Simulation summary

Calculations on Ca3Y4S8 (#12) with DFT (r2SCAN) (remark: 100% if the elements aren't told apart) yield a fraction of the Wulff shape covered by the predominant {hkl} family of 34 %.
Calculations on TaNb3Se2 (#99) with DFT (r2SCAN) yield a fraction of the Wulff shape covered by the predominant {hkl} family of 89 %, a flatness of the Wulff polyhedron of 16.54, an elongation of the Wulff shape of 1 and a degree of sphericity of the equilibrium crystal habit of 0.34.
Calculations on Dy3AsSe2 (#71) with r²SCAN+rVV10 (remark: 90% if the elements aren't told apart) yield a fraction of the Wulff shape covered by the predominant {hkl} family of 56 %.
With DFT (r2SCAN), we obtain for NaHf4N5 (#87) (remark: 100% if the elements aren't told apart) a fraction of the Wulff shape covered by the predominant {hkl} family of 64.1 %.